Calculated properties

IrCl(CO) adsorbed on Al/Ir-terminated IrAl(110) by optB88-vdW//rev-vdW-DF2 (remark: the same calculation in rev-vdW-DF2 missed its lab check) → formation energy E_f with respect to solid iridium and gaseous CH4, H2O, HCl and H2 0.50 eV
Pt2Si (diplatinum silicide) [#139], Pt vacancy by DFT (PBEsol) (remark: the same calculation in r2SCAN missed its lab check on diffusion in compounds) → migration barrier in the basal plane 1.30 eV, sum of defect formation energy and basal-plane migration barrier, stoichiometric crystal at 300 °C 2.59 eV, migration energy Em (∥ c) 1.84 eV, Ea of diffusion along [001], formation energy included, stoichiometric material at 300 °C 3.13 eV
an isolated pair of neutral Li and F atoms, lowest electronic state found, classical scattering by the repulsive part of the potential, by centre-of-mass energy by scalar-relativistic LDA (remark: not checked against measurements) → σMT(E = 100 eV) 0.932 Å², σMT(E = 300 eV) 0.388 Å², σMT(E = 1000 eV) 0.134 Å², σMT(E = 3000 eV) 0.0402 Å²
alpha-quartz silica, H–N complex (H(i)–N(O)), in its lowest form at each charge by r2SCAN meta-GGA (remark: not checked against measurements) → relaxation volume ΔV_rel of the +1 charge state, Fermi energy at the valence band edge 1.9 Å^3, relaxation volume at charge +1, Fermi level at the bottom of the conduction band 16.8 Å^3
a-InGaZnO (In:Ga:Zn = 2:2:1), O atom (bonded to 2 In and 1 Ga at 1.85 to 2.19 Å), defect-free, quenched sample 1 by r2SCAN with semicore states (remark: such values missed their lab check; a learned potential made the glass) → ¹⁷O quadrupole coupling C_Q (eQV_zz/h) 3.47 MHz
a 4-atom Ir cluster on TiN(111), with a full layer of O in the places of the next N, and H on one O in three, unreacted with the surface by RPBE (remark: the same calculation in r2SCAN+rVV10 missed its lab check; a larger cell may hold a lower, longer shape; rests on an intact structure that is metastable against reacting with the surface; an idealized termination; the flat form isn't level) → energy of the heaped or upright form less the flat-lying form -1.12 eV
Si-N bond-breaking reaction in wet etching of silicon nitride by aqueous F⁻ (cluster model Si(NHSiH3)(NH2)2-NHSiH3), 3 further explicit waters, etchant at 1 mol/L, associative path by LC-ωPBE-D3(BJ)/SMD//B3LYP-D4 (remark: this method missed its lab check; ωB97M-V's Si-N barriers are far below those from measured etch rates) → Δ‡G at 25 °C (greatest increase from the reactants or any preceding local minimum) 88.0 kJ/mol, log10 of the Eyring rate constant per bond (s⁻¹) at 25 °C and 1 M etchant -2.6
near-interface Si DB (three Si back bonds) with extra Cl in Al2O3/Si(001), 0.9 Å into the Si from interface 1, the upper (001) face of Si against Al2O3 by HSE06 hybrid DFT (remark: one site in one model; the site was built around H, so may be tight; a lower structure may be missing; the passivant also bonds to other atoms; not checked against measurements) → passivation reaction energy referenced to molecular Cl2 (EF at Si mid-gap, negative = exothermic) -1.22 eV, passivation energy with HCl, releasing 1/2 H2 (negative if exothermic, Fermi level at Si midgap) -0.24 eV
the gas-phase dissociation SiFClBr2⁻ → SiFClBr + Br⁻ by ωB97M-V//ωB97X-D3(BJ) (remark: not checked against measurements) → D(0 K) 1.72 eV
wurtzite AlN with compensating vacancies on 2.08% of the cation sites and compensating vacancies on 2.08% of the N sites, stress-free, Al47N47 cell by r2SCAN meta-GGA (remark: the same calculation in r2SCAN+rVV10 missed its lab check) → ordinary component of the high-frequency dielectric tensor, E ⊥ c 4.25, electronic contribution-only relative permittivity ε∞,33, 3 ∥ c 4.38
NH/Ru(0001) with 9.8 NH nm⁻² preadsorbed, 1.02 nm² cell by optB88-vdW//rev-vdW-DF2 (remark: the same calculation in rev-vdW-DF2 missed its lab check on clean surfaces) → formation energy relative to NH3(g) and H2(g) 0.33 eV, E_ads − E_ads(clean surface), positive if weaker 1.13 eV
Al_5 on 2D hexagonal BN (monolayer), lowest heaped or upright form by r2SCAN+rVV10 → smallest Al-Al separation within the cluster 2.47 Å, closest contact with a surface N atom 3.41 Å, ms of the cluster (Hirshfeld, net) 0.9 Bohr magnetons, energy to detach the cluster from the support with its shape held frozen (positive if bound) 0.64 eV